DFT results

| Compound | Symmetry | System | Theory | Result |
|---|---|---|---|---|
| Ti2BSn | P63/mmc | neutral B vacancy, 32-atom cell | DFT (PBEsol) | density of states within about 0.4 eV of the Fermi energy 0.491 states/eV per atom |
| (110) cubic AlAs surface | - | 6.0 Å thick | MS2 | specific surface energy 0.94 J m⁻² |